DFT results

* trigonal AgPt₆Zn₁₀ in P3̄1m: DFT (r2SCAN) states at the Fermi level 0.32 per eV per atom